Calculated properties

With LAK on r2SCAN geometries, we obtain for a Ga atom (bonded to 4 O; 3.50 Å from the defect) at an O vacancy holding one H (charge -1; as H on metal; the missing O was bonded to 2 In and 1 Ga; nearest metals In at 1.6 Å, In at 2.0 Å, In at 2.9 Å, In at 3.5 Å and Ga at 3.5 Å) in amorphous InGaZnO4 of low density (5.24 g/cm³) (remark: such values missed their lab check; a learned potential made the glass; metals trap two of the electrons, and in HSE06 such forms are almost never as stable as charge +1) a quadrupole coupling C_Q of ⁷¹Ga of -16.2 MHz.

With r2SCAN meta-GGA, we obtain for a Ga atom (bonded to 4 O; 3.57 Å from the defect) at interstitial H (charge +1; as a hydroxyl; nearest metals Ga at 2.2 Å, Ga at 2.3 Å, Ga at 2.6 Å, Ga at 2.8 Å and Ga at 3.4 Å) in Ga-Zn-O in the amorphous phase (Ga:Zn at. ratio 2:1) (remark: such values missed their lab check; a learned potential made the glass) a quadrupole coupling C_Q of ⁷¹Ga of 22.6 MHz and a field-gradient asymmetry η of 0.39.

With r2SCAN meta-GGA, we obtain for a Ga atom (bonded to 5 O; to 4 O without the defect; 2.94 Å from the defect) at interstitial H (charge +1; as a hydroxyl; nearest metals In at 2.6 Å, In at 2.6 Å, In at 2.7 Å, Ga at 2.8 Å and Ga at 2.9 Å) in amorphous In-Ga-Zn oxide (In:Ga:Zn = 3:1:2) (remark: such values missed their lab check; a learned potential made the glass) a quadrupole coupling C_Q of ⁷¹Ga of -6.1 MHz and a field-gradient asymmetry η of 0.83.

With r2SCAN meta-GGA, we obtain for a Ga atom (bonded to 4 O at 1.84 to 1.90 Å) in In-Ga-O in the amorphous phase (In:Ga at. ratio 1:1) (defect-free, melt-quenched sample 4) (remark: such values missed their lab check; a learned potential made the glass; the sign means little, as η is near 1) a quadrupole coupling C_Q of ⁷¹Ga of 6.9 MHz and a field-gradient asymmetry η of 0.92.

With LAK on r2SCAN geometries, we obtain for a Ga atom (bonded to 4 O; 3.32 Å from the defect) at an O vacancy (charge 0; the missing O was bonded to 2 Ga and 2 Zn; nearest metals Ga at 1.5 Å, Ga at 1.7 Å, Zn at 2.5 Å, Zn at 2.6 Å and Ga at 3.3 Å) in Ga-Zn-O in the amorphous phase (Ga:Zn at. ratio 5:1) (remark: such values missed their lab check; a learned potential made the glass) a quadrupole coupling C_Q of ⁷¹Ga of 19.5 MHz.

Calculations on a Ga atom (bonded to 4 O; 2.97 Å from the defect) at an O vacancy holding one H (charge +1; as H on metal; the missing O was bonded to 1 In, 1 Ga and 1 Zn; nearest metals Zn at 1.7 Å, In at 2.1 Å, Ga at 2.5 Å, Ga at 3.0 Å and Zn at 3.6 Å) in amorphous InGaZnO_x (In/Ga/Zn molar ratio 2/1/1) with HSE06 on r2SCAN geometries (remark: such values missed their lab check; a learned potential made the glass; includes a lasting rearrangement of the glass) yield a quadrupole coupling C_Q of ⁷¹Ga of 31.3 MHz.

With LAK on r2SCAN geometries, we obtain for a Ga atom (bonded to 4 O at 1.83 to 1.89 Å) in amorphous In-Ga-Zn oxide (In:Ga:Zn = 1:3:6) (defect-free, quenched sample 2) (remark: such values missed their lab check; a learned potential made the glass) a quadrupole coupling C_Q of ⁷¹Ga of 12.5 MHz.

Calculations on a Ga atom (bonded to 5 O; to 4 O without the defect; 3.66 Å from the defect) at an O vacancy (charge +2; the missing O was bonded to 2 In, 1 Ga and 1 Zn; nearest metals Zn at 1.9 Å, Ga at 2.0 Å, In at 2.4 Å, In at 2.6 Å and Ga at 3.3 Å) in amorphous InGaZnO_x (In/Ga/Zn molar ratio 2/1/2) with HSE06 on r2SCAN geometries (remark: such values missed their lab check; a learned potential made the glass) yield a quadrupole coupling C_Q of ⁷¹Ga of -20.0 MHz.

Calculations on a Ga atom (bonded to 5 O; to 4 O without the defect; 2.75 Å from the defect) at interstitial H (charge -1; as H on metal; nearest metals In at 1.8 Å, Zn at 1.9 Å, Ga at 2.7 Å, In at 2.9 Å and In at 3.3 Å) in amorphous InGaZnO_x (In/Ga/Zn molar ratio 3/1/1) with LAK on r2SCAN geometries (remark: such values missed their lab check; a learned potential made the glass; usually not the lowest form at this charge) yield a quadrupole coupling C_Q of ⁷¹Ga of 24.6 MHz.

With LAK on r2SCAN geometries, we obtain for a Ga atom (bonded to 4 O; 3.99 Å from the defect) at interstitial H (charge -1; as a hydroxyl; nearest metals Ga at 2.4 Å, Ga at 2.4 Å, Ga at 2.5 Å, Ga at 2.8 Å and Ga at 3.2 Å) in amorphous Ga2O3 (remark: such values missed their lab check; a learned potential made the glass; metals trap two of the electrons, and in HSE06 such forms are almost never as stable as charge +1; includes a lasting rearrangement of the glass; the sign means little, as η is near 1) a quadrupole coupling C_Q of ⁷¹Ga of -18.0 MHz.

With r2SCAN meta-GGA, we obtain for a Ga atom (bonded to 4 O; 3.68 Å from the defect) at an O vacancy holding two H (charge +2; as one H on metal and a hydroxyl; the missing O was bonded to 2 Ga and 1 Zn; nearest metals Ga at 1.8 Å, Ga at 1.9 Å, Zn at 2.3 Å, Zn at 2.7 Å and Zn at 3.6 Å) in amorphous Ga-Zn oxide (Ga:Zn = 1:2) (remark: such values missed their lab check; a learned potential made the glass) a quadrupole coupling C_Q of ⁷¹Ga of 14.0 MHz and a field-gradient asymmetry η of 0.82.

With LAK on r2SCAN geometries, we obtain for a Ga atom (bonded to 4 O at 1.83 to 1.89 Å) (the higher in coupling of 2 such) in In-Ga-O in the amorphous phase (In:Ga at. ratio 1:2) (defect-free, melt-quenched sample 1) (remark: such values missed their lab check; a learned potential made the glass) a quadrupole coupling C_Q of ⁷¹Ga of 21.4 MHz.